Calculated properties

compound; space group; case; theory; remark; result; experimental value
Cu3Ir2Mo3; Amm2; -; PET-MAD-S 1.6 (machine-learned potential); -; volume 14.0 Å³/atom; -
TiP; Fm-3m; -; PBEsol+DMFT; -; "largest lasting moment of a d shell in the paramagnet 0.141 μB; largest instantaneous moment of a d shell 1.607 μB; mass enhancement of the quasiparticles 1.179"; -
Ga4AlSb5; I-4m2; -; r²SCAN; without LO-TO splitting; highest zone-center phonon 334 cm-1; -
LaCu2Zn2B; P4/mmm; -; r²SCAN; -; formation energy -0.12 eV/atom; -
K4RbCsTe2H2; I4/mmm; -; r²SCAN; -; "hole mass (harmonic mean over directions) 0.803 m_e; highest zone-centre vibration of the computed cell 880.6 cm⁻¹"; -
LiNO2; Imm2; -; AM05; -; calculated smallest direct gap 2.243 eV; -
CdAu2SiS3Te; Cm; -; mTASK; -; calculated band gap 1.29 eV; -
BeHgZnTe3; Imm2; -; MS0; -; volume 28.1 Å³/atom; -
sodium hydroselenide (NaHSe); P2_1/m; -; rSCAN; doubtful; hole mass (harmonic mean over directions) 0.713 m_e; -
LaHI2; R3m; -; HSE06+D3; -; lowest optical phonon at the zone centre (negative if imaginary) 71.33 cm⁻¹; -
CaPdAg4; F-43m; -; LDA; -; formation energy -0.19 eV/atom; -
silicon dioxide (SiO2); Pnma; -; HSE; -; formation energy -2.70 eV/atom; SiO2 (alpha quartz, P3121): formation enthalpy = -910.94 kJ/mol
Cu2SiO3; Cmc21; -1.6% biaxial strain in the (100) plane; rVV10; -; lowest optical phonon at the zone centre (negative if imaginary) 56.89 cm⁻¹; -
TlKS5; Cm; -; r²SCAN; without LO-TO splitting; highest zone-center phonon 494 cm-1; -
zinc tin trioxide (ZnSnO3); Amm2; cell parameters taken from ZnGeO3; GGA-PBEsol; without LO-TO splitting; highest zone-center phonon 829 cm-1; -
La2Cu2GeAl; P-6m2; -; SG4; -; formation energy -0.46 eV/atom; -
Al2Ti; Cmmm; biaxially strained by -3% in the (100) plane, cell otherwise fixed; EAM (force field); -; lowest optical phonon at the zone centre (negative if imaginary) 216.4 cm⁻¹; -
AlGa2As3; P-3m1; cell parameters taken from In2AlAs3; r²SCAN; -; resistivity times mean free path, ρλ (along c) 10.33 10⁻¹⁶ Ω m²; -
Zr2PN; P4/mmm; -; PET-OMAD-S (machine-learned potential); doubtful: the cell and its end members may not have kept one structure; energy of mixing from ZrP and ZrN in the Fm-3m structure 343.5 meV/atom; -
Rh5Ag2; I4/mmm; -; HSE; -; density of states within about 0.2 eV of the Fermi level 0.716 states/eV per atom; -
Sn3CoRe2; Cmmm; -; HSE; "doubtful: the cells may be in different spin or electronic states, so their differences needn't come from the stated change; without LO-TO splitting"; highest zone-center phonon 226 cm-1; -
GaAuTe2; I-42d; -; mBJ; -; calculated band gap 0.16 eV; -
zirconium(IV) molybdate (ZrMo2O8); C2/c; -; r²SCAN; -; "lowest optical phonon at the zone centre (negative if imaginary) 65.65 cm⁻¹; mean electronic relative permittivity 4.555; long-wavelength refractive index (mean over directions) 2.134"; -
Al3Ga2As5; Cm; -; vdW-DF3-opt1; -; electron effective mass 0.07 m_e; -
lithium indium ditelluride (LiInTe2); P3m1; -; r2SCAN+rVV10; -; volume 29.5 Å³/atom; -
Al2GaAs2Sb; I-4m2; -; PET-OMat-S (machine-learned potential); -; volume 25.8 Å³/atom; -
In2Cd5S8; I-4m2; -; r²SCAN; -; volume 25.7 Å³/atom; -
BeMgGe2P4; I-4; (110) in-plane biaxial strain of +2%; GGA-PBEsol; without LO-TO splitting; highest zone-center phonon 512 cm-1; -
Ag3TaSSe3; R3m; -2.25% biaxial strain in the (0001) plane; HSE; -; calculated smallest direct gap 2.982 eV; -
ZnMgS2; R3m; -; AM05; -; calculated band gap 2.45 eV; -
In2Al3As3Bi2; Imm2; -; PBEsol+SOC; -; calculated band gap 0.00 eV; -
MoWSi2C4; P3m1; uniaxial strain ∥ [0001]: +2%; HISS; -; calculated band gap 0.00 eV; -